Computed values

a-Si3N4 with an areal density of 4.3 per nm² for NH2 and 4.3 per nm² for NH, reaction N-H* + Ru(EtCp)(NC4H4) → N-Ru(NC4H4)* + EtCpH (Ru(EtCp)(NC4H4) = (ethylcyclopentadienyl)(pyrrolyl)ruthenium), surface cell area 1.16 nm² by HSE06-D3(BJ)//r2SCAN+rVV10 (remark: not checked against measurements; a structure isn't fully relaxed; its edge-sharing tetrahedra may be unusually reactive; one patch of a glass that a learned potential made; the slab has a lower form) → reaction energy including product desorption, relative to the separated reactants 2.91 eV, energy cost of desorbing the volatile by-product 2.01 eV
W(110) surface carrying 21.2 adsorbed fluorine atoms per nm², with no termination before adsorption, removal of one surface atom as WF4(g), 0.85 nm² supercell by r2SCAN+rVV10 (remark: not checked against measurements; a rebuilt layer, which a real surface needn't reach; an upper bound) → lowest-energy removal cost among the sites examined, any ligands taken off the surface 4.62 eV
a-InGaZnO4 with 6.9 OH/nm², reaction O-Ga(NMe2)2* + H2O → O-Ga(NMe2)(OH)* + HNMe2 (co-reactant's ligand exchange; following O-H* + Ga(NMe2)3 → O-Ga(NMe2)2* + HNMe2; the grafted Ga is bonded to one O and one OH of the surface), 1.16 nm² supercell by rev-vdW-DF2//r2SCAN+rVV10 (remark: r2SCAN+rVV10 missed its lab check on barriers; a higher saddle may lie on the way; a lower path may exist; one patch of a glass that a learned potential made) → transition-state energy relative to the adsorbed state 0.68 eV, saddle-point energy relative to the separated reactants 0.09 eV, reverse activation barrier measured from the adsorbed final state 0.45 eV
elementary step Al(C2H5)3* → Al(C2H5)2* + C2H5* on Al3Sc(111) with mixed Al/Sc termination by harmonic transition-state theory on RPBE//rev-vdW-DF2 → log10 kf(200 °C) in s⁻¹ 9.4, log10 kf(300 °C) in s⁻¹ 9.9, log10 kf(400 °C) in s⁻¹ 10.2, log10 of the reverse rate constant in s⁻¹ at 300 °C, per site at unit coverages 7.1, log10 of the reactive uptake coefficient per gas-surface collision at T = 300 °C -8.2
HfSi (hafnium monosilicide) (space group Pnma), interstitial C atom (C_i) by RPBE + defect scattering theory (remark: not checked against measurements; only the initial slope, as a whole at.% may add far less; spin-orbit coupling would change it) → Δρ0,avg/c in the dilute limit 60.0 μΩ cm per at.%
a layer of atomic O on the Si-terminated C54-TiSi2(111) surface, axes a < b < c, 10.3 O atoms/nm² by rev-vdW-DF2 (remark: this method missed its lab check on pure metals; the clean surface is partly reconstructed; metastable, as a structure with one of the layer's atoms under the surface lies lower) → mean adsorption energy per O atom (O taken from gaseous H2O minus H2, negative if exothermic) -1.31 eV
H interstitial defect in the vicinity of the orthorhombic Hf0.5Zr0.5O2(100)/a-SiO2 interface, 4.0 Å into the orthorhombic Hf0.5Zr0.5O2 from interface 2, bonded to 1 O at charge +1, bonded to 2 Hf + 1 Zr at charge -1 by TASK (remark: one site in one model; the same calculation in HSE06 missed its lab check) → ε(+1/-1) above the valence band of orthorhombic-phase Hf0.5Zr0.5O2 3.54 eV
formation of the OH⁻ fragment ion from gas-phase SnCl(OH)3⁻ by neutral loss of SnCl(OH)2 by ωB97M-V//ωB97X-D3(BJ) (remark: not checked against measurements) → fragmentation energy at 0 K 3.59 eV
gaseous SnF2(OH), name: difluoro(hydroxo)tin by binary-encounter-Bethe (BEB) theory on Hartree-Fock orbitals with an ωB97M-V threshold (remark: not checked against measurements) → electron-impact TICS at 12 eV 0.0944 Å², electron-impact TICS at 15 eV 0.308 Å², electron-impact TICS at 20 eV 1.26 Å², electron-impact TICS at 30 eV 3.37 Å², electron-impact TICS at 50 eV 5.46 Å², electron-impact TICS at 70 eV 6.27 Å²
(001)-oriented θ-CuAl2 surface ending in a layer of Al and bearing a single H adatom in each cell, A = 144 Å² per surface cell by r2SCAN + Boltzmann transport (remark: this method missed its lab check on pure metals) → diffuse scattering fraction 1 - p (0 for specular scattering) 0.224, slope of film resistivity versus inverse thickness per surface, thick-film limit 4.45 μΩ cm nm, diffuse surface scattering cross section per defect 6.3 Å², Δ(ρd) at 1 defect/nm², relative to the clean surface 1.25 μΩ cm nm
a-Al2O3 (7.2 OH/nm²), reaction [CH3O3S]* + MoO2Cl2 → Cl* + [CH3O3S]MoO2Cl at a full inhibitor layer of methanesulfonic acid (bound by MeSO3H + OH* → CH3SO3* + H2O; 3.6 per nm²), lateral cell area 1.11 nm², under 10 Pa of gas by transition-state theory on r2SCAN+rVV10 (remark: not checked against measurements; from a constrained structure, not a true saddle; one patch of a glass that a learned potential made; the slab has a lower form; the true top may be higher; with estimated vibrations) → log10(r_net / s⁻¹) per site at 250 °C, competing reactions neglected -3.9, log10(r_net / s⁻¹) per site at 400 °C, competing reactions neglected -2.4, log10(r_net / s⁻¹) per site at 550 °C, competing reactions neglected -1.8
Hf0.5Zr0.5O2:(Gd,Nb) in the polar Pca2₁ phase, on 12.5% and 12.5% of cation sites respectively, zero external stress, random alloy modelled by one Hf12Zr12Gd4Nb4O64 SQS by DFT-PBEsol (remark: not checked against measurements) → lattice constant a 5.266 Å, unit-cell parameter b 5.065 Å, c lattice parameter 5.088 Å
the gas-phase reaction AlCl(NMe2)2 → AlCl(NMe2) + NMe2 by ωB97M-V//PBE0-D3(BJ) (remark: not checked against measurements) → bond dissociation energy at 298 K (as an enthalpy) 388.5 kJ mol⁻¹, ΔGr at 298 K and 1 bar 331 kJ mol⁻¹, ΔGr at 500 K and 1 bar 291 kJ mol⁻¹, ΔGr at 700 K and 1 bar 252 kJ mol⁻¹
NH adsorbed on Si-terminated PtSi(011) (axes b < a < c) by rev-vdW-DF2 (remark: this method missed its lab check; the surface itself rearranges) → E_form using NH3 gas and H2 gas as references 0.24 eV
polar Pca2₁ phase of HfO2 with 6.25 cat.% Be and compensating vacancies on 3.12% of O sites, zero external stress, random alloy modelled by one Hf30Be2O62 SQS by DFT-r2SCAN (remark: not checked against measurements) → lattice constant a 5.228 Å, unit-cell parameter b 5.041 Å, c lattice parameter 5.062 Å
methylated amorphous SiO2 (a model of SiOCH), with 2.8 Si-CH3 and 1.4 OH per nm², 1,2,4-triazole adsorbed, 1.45 nm² cell by rev-vdW-DF2//r2SCAN+rVV10 (remark: not checked against measurements; one patch of a glass that a learned potential made; the slab may have a lower form) → molecular adsorption energy, E(surface + molecule) − E(surface) − E(molecule) -0.95 eV
clean CoSi2(111) surface with Si–Co–Si trilayer termination, surface Si atom (bonded to Co, and to F and N of the adsorbate; 0.6 Å above the adsorbate-free surface's top heavy atom) beside reacted NF3 (split into N (on Co and Si) and 3 × F (on Si)), coverage = 0.91/nm2 by r2SCAN on r2SCAN+rVV10 geometries (remark: other products may be lower) → ground-state partial charge on Si from Bader analysis 1.97 e, Bader atomic charge q(Si) in the core-hole final state, hole charge counted 1.50 e
a shorted capacitor of tetragonal (P4mm) KNbO3 (001) between VN(001) electrodes, 17 cation planes thick, ending in KO, rock-salt VN strained to fit the film, abrupt single-domain model, polarity named as it started, at the interface that the polarization points away from by r2SCAN+rVV10 (remark: not checked against measurements; the film lost most of its polarization as it relaxed) → interlayer spacing between the last cation layer of the film and the first electrode layer 2.66 Å, vertical buckling in the electrode's terminating layer at the interface 0.80 Å, net charge of the nearer electrode half by Bader partitioning, normalised to interface area 2.68 e/nm², mean QTAIM charge of the outermost O atoms in the film -1.08 e, maximum protrusion of film oxygen beyond the film's outermost cations 0.50 Å
HfO2:Ce (Pca2₁, Ce on 12.5% of cation sites), biaxially strained (0%) (111) film, one Hf28Ce4O64 special quasi-random supercell, monodomain state, direction 1 the long axis and direction 3 the polar axis, with P measured from fluorite by r2SCAN+rVV10 (remark: not checked against measurements) → elastic stiffness constant C11 374 GPa, elastic stiffness constant C22 398 GPa, elastic stiffness constant C33 390 GPa, elastic stiffness constant C23 139 GPa, elastic stiffness constant C13 121 GPa, elastic stiffness constant C12 152 GPa
gas-phase dissociation FeCpCl(CO)⁺ → FeCl(CO) + Cp⁺ by ωB97M-V//ωB97X-D3(BJ) (remark: not checked against measurements) → fragmentation energy at 0 K 3.30 eV
Ir(cyclo[C(CHCH3)CHCHCHCH])(chd) adsorbed on Ir(111), chd: 1,3-cyclohexadiene by rev-vdW-DF2 (remark: this method missed its lab check) → energy of formation from Ir(s), CH4(g) and H2(g) 10.42 eV
monoclinic ZrO2 (space group P21/c), interstitial Zr, charge +3, spin 1/2, about C1 symmetry, nucleus: Zr with 7 O at 2.01 to 2.26 Å, 2.96 Å from the atom with the most spin by DD-PBE0 on HSE06 geometries → spin-up minus spin-down electron count in the atom's Voronoi cell 0.027 electrons
atomic F adsorbed on hydroxylated MgO(111), with 13.1 bridging OH per nm², adsorbate loading of 1.09 per nm² by r2SCAN+rVV10 (remark: not checked against measurements; a self-trapped state could be lower; the gap nearly closes, so it's sensitive to the cell and method; at best metastable, as a reacted form is lower in r2SCAN+rVV10) → adsorption energy (negative if bound) -2.00 eV, adsorption energy referenced to half a gas-phase F2 molecule -1.14 eV
Pt_6/c-TaN(100) (clean surface, distorted cubic substrate), lowest-energy 2D structure, lying flat by DFT-PBEsol (remark: a soft, vacancy-free slab, unlike the real crystal) → min. d(Pt–Pt), intracluster 2.56 Å, d_min(Ta_surf) 2.55 Å, Bader charge transfer from the cluster to the support (positive when the cluster loses electrons) -3.19 e, net spin magnetisation of the cluster by Hirshfeld partitioning 0.0 μ_B, cluster–substrate binding energy excluding the relaxation of the detached cluster (positive = bound) 18.52 eV
*CHCHCHCC → *CHCHCH + *C2 on the Al-terminated (100) facet of RuAl by RPBE//rev-vdW-DF2 (remark: the barrier may be too low, as DFT didn't follow the whole path) → activation barrier relative to the adsorbed reactant 1.16 eV
coincidence interface of RuAl(110) with Ta-terminated WC-type TaN(0001), 6:10 lattice match, 24.7° rotation, strains of 1.6% and -0.5% in TaN by DFT-PBEsol (remark: the same calculation in r2SCAN missed its lab check; an idealized interface) → interfacial work of adhesion 5.19 J m⁻²
pair of neutral Ni and Cu atoms in vacuum, head-on impact, CM-frame energies, lowest electronic state obtained by scalar-relativistic LDA (remark: not checked against measurements) → closest-approach distance at 1 eV 1.587 Å, closest-approach distance at 3 eV 1.515 Å, closest-approach distance at 10 eV 1.368 Å, closest-approach distance at 30 eV 1.184 Å, closest-approach distance at 100 eV 0.958 Å, closest-approach distance at 300 eV 0.745 Å
4H-silicon carbide, substitutional Ga on the Si site (Ga_Si), 4H phase, net charge 0, total spin 1/2, h site of the Si sublattice, approximate point group C1 by r2SCAN on HSE06 geometries → total carbon spin population 0.95 electrons, total gallium spin population 0.02 electrons, total silicon spin population 0.03 electrons
Al-terminated θ-CuAl2(110) / 1 atomic plane of rock-salt TiN(001) / Al-terminated θ-CuAl2(110) junction, lowest layer named first, shared in-plane supercell holding 5:12:5 surface cells, peak strain 2.8%, angle between close-packed rows across the lower interface 16°, across the upper 16° by DFT-PBEsol (remark: the same calculation in r2SCAN missed its lab check; an idealized interface) → Wa, TiN/overlying CuAl2 interface 1.49 J m⁻²
the reactant complex of the gas-phase oxidative addition CuI + SiH2Cl2 → CuH(SiHCl2)I, singlet by r2SCAN-D4//ωB97X-D3(BJ) (remark: not checked against measurements) → enthalpy change from the free reactants at 298 K -95.6 kJ mol⁻¹
a Ge dangling bond (backed by two Si and one Ge) near the interface of SiO2 on relaxed Si0.5Ge0.5(001), 0.9 Å into the Si0.5Ge0.5 from interface 1, total charge 0, reaction: Ge• + H2O → Ge-OH + H by HISS (remark: one path at one site in one model; the released atom ends up bonded, not free; the products have a lower arrangement; not checked against measurements) → final-state energy relative to the isolated neutral dangling bond and gas-phase H2O 0.68 eV
Ga2O3 in the amorphous phase, O atom (bonded to 3 Ga at 1.84 to 2.01 Å) (the higher in coupling of 2 such), sample 3, generated by quenching, no defect introduced by LAK on r2SCAN geometries (remark: such values missed their lab check; a learned potential made the glass) → C_Q(¹⁷O) 5.73 MHz